Simulation summary

At the PBEsol level, OsSe2 (Pa-3) (-3.6% biaxial strain in the (001) plane) (remark: doubtful) shows a strain energy Es of 66.85 meV/atom.

At the LDA level, NiAs-type nickel(II) telluride (-1% uniaxial strain along [0001]) shows a lowest q = 0 optical phonon frequency ν_opt (minus sign if imaginary) of 104.1 cm-1.